{"compound": "Cl6 Ir1 Ni1 Rb1", "space_group": "P312, trigonal", "method": "r2SCAN+U+rVV10", "enthalpy of formation [eV atom⁻¹]": -1.1}
{"compound": "C14H18I2N2P2", "space_group": "P21", "method": "r2SCAN+rVV10", "enthalpy of formation [eV atom⁻¹]": -0.1}
{"compound": "Ca2 Mn1 O8 Ta2", "space_group": "C2/c, monoclinic", "method": "r2SCAN+U", "enthalpy of formation [eV atom⁻¹]": -3.1}
{"compound": "ZrSe3", "space_group": "Cmcm", "method": "r2SCAN+rVV10", "enthalpy of formation [eV atom⁻¹]": -1.2}
{"compound": "Ba8 Ga2 In1", "space_group": "C2/m, monoclinic", "method": "r2SCAN meta-GGA", "enthalpy of formation [eV atom⁻¹]": -0.3}
{"compound": "Y2Ni3CuP4", "space_group": "P-4m2", "method": "r2SCAN meta-GGA", "enthalpy of formation [eV atom⁻¹]": -1.0}
{"compound": "Li1 Na3 O6 Pu2", "space_group": "C2/m, monoclinic", "method": "r2SCAN meta-GGA", "enthalpy of formation [eV atom⁻¹]": -2.6}
{"compound": "ordered Sr1.5Ca0.5Zn", "space_group": "P4/mmm, tetragonal", "method": "r2SCAN meta-GGA", "enthalpy of formation [eV atom⁻¹]": -0.1}